Simulation summary

compound	symmetry	system	functional	result
Cs2H2Te	C2/c, No. 15	+1% biaxial strain in the (010) plane	HSE	atomic volume 36.1 Å³ per atom
MgAl2SnO6	P-3m1, No. 164	at 1.5 GPa	SCAN+rVV10	lowest photon energy hν with α ≥ 10 μm⁻¹ 5.389 eV; power reflection coefficient at 589 nm 8.894 %; 589 nm refractive index 1.842; absorption index k at 589 nm 0.103; 193 nm refractive index 1.983; absorption index k at 193 nm 0.313